## Nb$_2$TiSi$_3$Ge$_3$ in C2
HSE06 results
isotropic aggregate V$_S$: 4.546 km s⁻¹
Debye temperature from elastic constants: 604.1 K

## Sc4CuAuAg6 in I4mm
SevenNet-0 (machine-learned potential) results
isotropic aggregate V$_S$: 1.733 km s⁻¹
Debye temperature from elastic constants: 219.6 K

## Rh3Cu2Ag2 in Cmcm
MACE-MPA-0 (machine-learned potential) results
isotropic aggregate V$_S$: 2.215 km s⁻¹
Debye temperature from elastic constants: 301.2 K

## Mo$_9$TiHf$_2$ in Immm
PET-MAD-S 1.6 (machine-learned potential) results
isotropic aggregate V$_S$: 2.821 km s⁻¹
Debye temperature from elastic constants: 368.3 K